Computed values

According to HSE06, Lu on Hf's site in HfO2 (Pca21) (charge 0, spin 1/2, about C1 symmetry, nucleus: Hf with 7 O at 2.09 to 2.22 Å, 2.12 Å from the atom with the most spin) (remark: a lower, rearranged state exists; the defect's images may have set the spin's place; the electron may be partly the host's own; the isotropic part lacks core polarization) has a principal ¹⁷⁷Hf hyperfine value (smallest in size) of -14.6 MHz, a principal ¹⁷⁷Hf hyperfine value (middle in size) of -14.8 MHz and a principal ¹⁷⁷Hf hyperfine value (largest in size) of -16.1 MHz.